Formula & Case & Theory & I–Ti bond length [Å] & Height above the topmost non-hydrogen atom of the adsorbate-free surface [Å] \\
\hline
α-cristobalite SiO2(101) with 4.9 single silanols per nm² & I atom (bonded to Ti; one of 4 alike) of intact adsorbed TiI4, coverage 0.61 per nm² & r2SCAN+rVV10 & 2.58 & 1.8 \\